Simulation summary

| Formula | System | Theory | Remark | ΔE_sol for host + bixbyite Sm₂O₃ → Sm-doped host + monoclinic ZrO₂ [eV per Sm] | Magnitude of the doping-induced change in the vacuum-level step [eV] |
|---|---|---|---|---|---|
| freestanding (001)-oriented monoclinic ZrO₂ (P21/c) thin film with a thickness of 6 cation layers | 2×1 supercell, non-passivated, 2 Sm_Zr and 1 V_O in each 54 Å² cell, dopants placed in the interior (middle) layers | PBEsol on r²SCAN+rVV10 geometries | not checked against measurements; the doped film is only metastable; includes a rearrangement of a face | 0.325 | 0.52 |